First-principles data

Calculations on an iron substitutional on boron in cubic BN [F-43m] (charge 0, spin 5/2, about Td symmetry, nucleus: B with 4 N at 1.55 to 1.57 Å, 4.44 Å from the atom with the most spin, mean of 12 alike) with DFT-HSE06 yield a quadrupole coupling eQVzz/h of ¹¹B of -0.10 MHz and a net spin on the atom (in its Voronoi cell) of 0.000 electrons.